{"formula": "4H-SiC", "sg": "P63mc", "case": "vacancy of C next to a vacancy of Si, 4H polytype, charge +1, spin 3/2, on the hexagonal site of C and the hexagonal site of Si, about C3v symmetry, nucleus: C with 3 Si at 1.84 to 1.85 Å, with the most spin, mean of 3 alike", "xc": "HSE06 hybrid DFT", "remark": "a state with opposed spins is lower; not HSE06's ground state", "isotropic ¹³C hyperfine coupling a [MHz]": 34.9, "axial ¹³C hyperfine coupling b (A∥ = a + 2b) [MHz]": 21.3, "net spin on the atom (in its Voronoi cell) [electrons]": 0.766, "net s spin on the atom (in its PAW sphere) [electrons]": 0.027, "net p spin on the atom (in its PAW sphere) [electrons]": 0.362}